DFT results

[LDA] ZrTlAl2 [No. 123] (remark: without LO-TO splitting): highest zone-center phonon = 283 cm⁻¹
[PET-OMAD-S (machine-learned potential)] SnAu2SbBi2 [Cm] (remark: doubtful): formation energy = 0.0 eV per atom
[r2SCAN] WCoRu3 [Cm], +0.5% uniaxial strain along [001]: lattice constant a = 8.442 Å, lattice constant b = 3.754 Å, lattice constant c = 5.989 Å, density = 13.50 g/cm³, mean distance to the nearest neighbour = 2.600 Å, shortest distance from W to its first shell of neighbours = 2.593 Å
[GFN1-xTB (tight binding)] SnGe4C7 [No. 156]: volume = 11 Å³ per atom
[r2SCAN] TiPt2Al4 [R-3m], +1.5% biaxial strain in the (11-20) plane, other dimensions held: magnetic moment = 0.1 μB per atom
[BLYP] NbIr2Al [No. 225]: calculated band gap = 0.0 eV
[r2SCAN] Co3Pt2PdNi2 [No. 47], +2.4% uniaxial strain along [001]: volume = 13 Å³ per atom
[r2SCAN+D3(BJ)] Ti2PSe2 [No. 166] (remark: doubtful: it includes the strain energy of another functional's geometry): formation energy = -1.3 eV per atom
[mBJ] Mg3WN4 [No. 12], +0.5% biaxial strain in the (001) plane: calculated band gap = 2.9 eV
[PBEsol] GeSnTe2 [P4/mmm], +4.5% shear strain between [001] and [110]: energy relative to the unstrained cell = 3.899 meV/atom, shear stress = 0.980 GPa
[r2SCAN] Zn3HgSe4 [No. 25], Pmm2 order: volume = 24 Å³ per atom
[PET-OMAD-S (machine-learned potential)] TiV2TaSi4 [No. 25] (remark: doubtful: it relaxed to a cell whose proportions differ from the given one's by over 8%): lowest optical phonon at the zone centre (negative if imaginary) = 122.5 cm⁻¹
[PBEsol] rhombohedral perovskite LaAlO3: median energy of the optical transitions = 8.832 eV
[PET-MAD-S 1.6+D3(BJ) (machine-learned potential)] Sc2In2As3F3 [C2]: volume = 22 Å³ per atom
[PBEsol] Fe2PdNi5 [Pbam]: lattice constant a = 5.043 Å, lattice constant b = 10.07 Å, lattice constant c = 3.533 Å, density = 9.468 g/cm³, mean distance to the nearest neighbour = 2.449 Å, shortest distance from Fe to its first shell of neighbours = 2.426 Å
[PBEsol] CaAgBi [No. 186]: volume = 26 Å³ per atom